DFT results

hybrid DFT (HSE06) gives a (100) film of Sc2Co2Zn (about 10 Å thick (on the ordered crystal's own axes), with Mn for the outermost Co) (remark: doubtful) a work function Φ of 3.99 eV. hybrid DFT (HSE06) predicts that the (0 0 1) facet of tetragonal Pt2Co (I41/amd, tetragonal) (5.7 Å thick) has a work function Φ of 5.06 eV. r2SCAN+SOC predicts that the (110) surface of TiWMoAl (F-43m) (8.8 Å film) has a work function Φ of 4.61 eV. hybrid DFT (HSE06) predicts that the (1 0 0) facet of monoclinic MoW2Ta3 (P2/m, monoclinic) (8.4 Å thick) has a work function Φ of 3.85 eV. hybrid DFT (HSE06) predicts that the (1 1 0) facet of orthorhombic In4ZnBa (Cmcm, orthorhombic) (4.5 Å thick) has a work function Φ of 3.35 eV. v2-sregTM predicts that the (1 1 0) facet of tetragonal Pd2ZrSc3 (P4/mmm, tetragonal) (9.3 Å thick) has a work function Φ of 3.57 eV. DFT (LDA) predicts that a (100) film of Ti2Al3 (about 8 Å thick ({110} on the underlying cubic axes)) has a work function Φ of 3.53 eV. rev-vdW-DF2 predicts that the (1 0 0) facet of tetragonal ZnHfMg (P4/nmm, tetragonal) (8.0 Å thick) has a work function Φ of 3.75 eV. HISS gives the (1 0 0) facet of tetragonal NiRu3Y4 (I4/mmm, tetragonal) (11.9 Å thick) a work function Φ of 3.46 eV. DFT (r2SCAN) predicts that the (100) surface of NbW2Mo8 (C2/m) (11.2 Å film) has a work function Φ of 3.91 eV. hybrid DFT (HSE06) gives the (10-10) facet of trigonal Sn6In2CuAu3 (P-3m1, trigonal) (11.4 Å thick) a work function Φ of 4.21 eV. optB86b-vdW gives a film with its surfaces parallel to the (0001) planes of AlFe2 (approximately 10 Å thick, {111} in cubic notation, with cobalt replacing the outermost iron) a work function Φ of 4.29 eV. DFT (r2SCAN) gives the (1 1 0) facet of tetragonal SnMoTi (I4/mmm, tetragonal) (4.4 Å thick) a work function Φ of 4.16 eV. DFT (LDA) gives the (0 1 0) facet of monoclinic Al2CoSi2 (C2/m, monoclinic) (7.3 Å thick) a work function Φ of 4.89 eV. r2SCAN+rVV10 predicts that an atomically thin sheet of monoclinic Nb2PtTe6 (C2/m, monoclinic) (2 ML) has a work function Φ of 4.80 eV. DFT (r2SCAN) predicts that the (1 0 0) facet of monoclinic CuFeZr3 (C2/m, monoclinic) (7.8 Å thick) has a work function Φ of 2.82 eV.